Relaxed structures from a DFT study of the etch step (*O)SiF3 + HF(g) + H2O(g) → *OH + H2O(g) + SiF4(g) (HF breaking the last Si-O back bond, with H2O as the proton's relay; once the site has reacted with 2 HF) on α-cristobalite SiO2(101) with 4.9 single silanols per nm²

They can include metastable forms and reference structures, such as a clean host or a free molecule. Learned potentials proposed many of the starting structures, and made any amorphous part.

A slab (F4H20O64Si32), relaxed in r2SCAN+rVV10 with the first 40 atoms held:
120
Lattice="12.8567 0 0 -2.0524 12.6918 0 0 0 25" pbc="T T F"
H 7.08 2.814 6
H 3.353 5.987 6
H -0.375 9.16 6
H 8.755 12.333 6
H 1.73 0.184 6.474
H 10.859 3.357 6.474
H 7.132 6.53 6.474
H 3.405 9.703 6.474
O 5.86 1.102 7.332
O 2.133 4.275 7.332
O 11.262 7.448 7.332
O 7.535 10.621 7.332
Si 6.589 2.542 7.355
Si 2.862 5.715 7.355
Si -0.866 8.888 7.355
Si 8.264 12.061 7.355
Si 2.254 0.295 7.843
O 9.267 0.518 7.774
Si 11.383 3.467 7.843
O 5.539 3.691 7.774
Si 7.656 6.64 7.843
O 1.812 6.864 7.774
Si 3.929 9.813 7.843
O 10.941 10.037 7.774
O 0 2.816 7.898
O 9.129 5.989 7.898
O 5.402 9.162 7.898
O 1.675 12.335 7.898
Si 5.232 0.017 8.345
O 2.383 1.84 8.29
Si 1.505 3.19 8.345
O 11.512 5.013 8.29
Si 10.634 6.363 8.345
O 7.785 8.186 8.29
Si 6.907 9.536 8.345
O 4.058 11.358 8.29
O 7.806 2.577 8.414
O 4.078 5.75 8.414
O 0.351 8.923 8.414
O 9.481 12.096 8.414
Si 9.099 1.719 8.842
O 10.407 2.664 8.868
Si 5.379 4.893 8.85
O 6.678 5.852 8.858
Si 1.649 8.061 8.852
O 2.95 9.02 8.862
Si 10.777 11.24 8.854
O -0.774 12.189 8.862
O 1.567 3.845 9.817
O 10.674 7.053 9.802
O 6.974 10.144 9.833
O 5.259 0.605 9.858
O 8.841 1.123 10.336
O 5.216 4.297 10.336
O 1.449 7.464 10.338
O 10.551 10.719 10.371
H 5.544 12.03 10.885
O 0.112 2.199 11.2
O 9.112 5.515 11.203
Si 9.993 6.868 11.246
O 1.57 11.727 11.18
Si 4.512 0.401 11.285
Si 0.911 3.608 11.268
O 5.406 8.619 11.346
Si 6.253 9.985 11.268
O 5.257 11.269 11.41
O 3.59 1.679 11.615
O -0.116 4.82 11.577
O 9.043 8.128 11.583
Si 9.45 1.493 11.798
O 10.878 0.773 11.94
Si 5.698 4.56 11.863
Si 1.918 7.703 11.873
Si 11.018 10.939 11.903
O 9.633 3.079 12.001
O 7.179 3.958 12.114
O 3.386 7.098 12.125
O -0.411 10.229 12.148
O 5.802 6.145 12.16
O 2 9.289 12.176
Si 12.393 1.191 12.327
Si 8.719 4.387 12.298
Si 1.141 10.642 12.302
O -1.675 12.495 12.318
O 2.04 3.603 12.421
O 11.149 6.798 12.372
Si 4.926 7.48 12.409
O 7.39 10.024 12.415
H 4.168 12.236 12.378
O 5.547 0.237 12.527
Si -0.388 5.925 12.729
Si 3.399 2.788 12.801
O 4.65 3.81 12.82
O 0.864 6.944 12.84
Si 8.722 9.181 12.769
O 8.422 0.895 12.888
O 9.96 10.226 12.91
O 12.452 1.965 13.743
O 9.001 4.951 13.795
O 1.306 11.277 13.801
O 5.079 8.022 13.922
H 2.045 11.88 13.957
H 9.921 4.933 14.097
O -0.763 5.175 14.124
H -0.421 4.28 14.247
O 8.408 8.42 14.167
O 3.326 2.112 14.253
H 8.78 7.546 14.318
H 5.962 8.188 14.267
Si 7.907 0.887 14.398
H 0.072 1.56 14.497
H 2.522 1.746 14.648
F 6.897 2.042 14.679
F 5.182 12.199 14.714
H -0.048 11.108 14.87
H -1.589 10.826 14.966
F 9.123 1.061 15.374
O -0.849 11.239 15.427
F 1.146 0.931 15.549
H -0.93 12.596 15.522

A slab (F3H17O63Si32), relaxed in r2SCAN+rVV10 with the first 40 atoms held:
115
Lattice="12.8567 0 0 -2.0524 12.6918 0 0 0 25" pbc="T T F"
H 7.08 2.814 6
H 3.353 5.987 6
H -0.375 9.16 6
H 8.755 12.333 6
H 1.73 0.184 6.474
H 10.859 3.357 6.474
H 7.132 6.53 6.474
H 3.405 9.703 6.474
O 5.86 1.102 7.332
O 2.133 4.275 7.332
O 11.262 7.448 7.332
O 7.535 10.621 7.332
Si 6.589 2.542 7.355
Si 2.862 5.715 7.355
Si -0.866 8.888 7.355
Si 8.264 12.061 7.355
Si 2.254 0.295 7.843
O 9.267 0.518 7.774
Si 11.383 3.467 7.843
O 5.539 3.691 7.774
Si 7.656 6.64 7.843
O 1.812 6.864 7.774
Si 3.929 9.813 7.843
O 10.941 10.037 7.774
O 0 2.816 7.898
O 9.129 5.989 7.898
O 5.402 9.162 7.898
O 1.675 12.335 7.898
Si 5.232 0.017 8.345
O 2.383 1.84 8.29
Si 1.505 3.19 8.345
O 11.512 5.013 8.29
Si 10.634 6.363 8.345
O 7.785 8.186 8.29
Si 6.907 9.536 8.345
O 4.058 11.358 8.29
O 7.806 2.577 8.414
O 4.078 5.75 8.414
O 0.351 8.923 8.414
O 9.481 12.096 8.414
Si 9.1 1.719 8.839
O 10.408 2.664 8.87
Si 5.38 4.892 8.852
O 6.679 5.851 8.859
Si 1.65 8.064 8.853
O 2.953 9.021 8.86
Si 10.777 11.236 8.852
O -0.78 12.195 8.861
O 1.532 3.842 9.82
O 10.667 7.056 9.802
O 6.972 10.156 9.826
O 5.263 0.614 9.854
O 8.856 1.113 10.332
O 5.226 4.296 10.342
O 1.471 7.484 10.348
O 10.552 10.669 10.345
H 5.486 12.006 10.822
O 9.157 5.488 11.213
Si 9.988 6.872 11.247
O 1.579 11.743 11.182
Si 4.513 0.415 11.285
Si 0.931 3.665 11.303
O 5.433 8.614 11.341
Si 6.252 9.995 11.262
O 0.161 2.244 11.356
O 5.244 11.27 11.401
O 3.582 1.702 11.596
O -0.094 4.874 11.619
O 9 8.102 11.584
Si 9.493 1.463 11.781
O 10.925 0.746 11.924
Si 5.734 4.558 11.862
Si 1.955 7.753 11.875
Si 11.054 10.874 11.871
O 9.661 3.046 12
O 7.213 3.95 12.108
O 3.41 7.113 12.134
O -0.372 10.172 12.079
O 5.824 6.14 12.159
O 2.062 9.333 12.178
O -1.621 12.443 12.223
Si 12.442 1.116 12.345
Si 8.756 4.36 12.303
Si 1.15 10.662 12.321
O 2.11 3.706 12.402
O 11.148 6.84 12.372
Si 4.955 7.481 12.411
O 7.393 10.057 12.405
H 4.19 12.321 12.402
O 5.554 0.307 12.526
Si -0.37 6.012 12.742
Si 3.426 2.82 12.77
O 4.71 3.793 12.841
O 0.888 7.015 12.847
Si 8.714 9.189 12.755
O 8.502 0.844 12.901
O 9.975 10.194 12.867
O 9.039 4.902 13.806
O 1.254 11.323 13.796
O 12.547 1.727 13.855
O 5.133 8.02 13.922
H 2.039 11.851 13.979
H 9.963 4.925 14.094
O 3.264 2.15 14.232
O -0.752 5.319 14.168
H 6.027 8.177 14.246
O 8.353 8.454 14.158
Si 8.464 0.315 14.401
H 2.471 1.632 14.394
H 8.84 7.664 14.409
H -0.157 4.651 14.521
F 5.564 11.696 14.503
H 12.163 1.198 14.56
F 9.927 0.011 14.906
F 7.852 1.383 15.363
